Calculated properties

Compound  Symmetry  Functional  a [angstrom]  Cell parameter along the c axis [angstrom]  Calculated density [g cm⁻³]  Mean NN distance [angstrom]  Minimum first-shell distance around Ga [angstrom]  Longest Ga–neighbour distance in the first coordination sphere [angstrom]
Ga2InN4Sc  #156  r2SCAN meta-GGA  3.357  10.86  5.566  2.005  1.939  2.026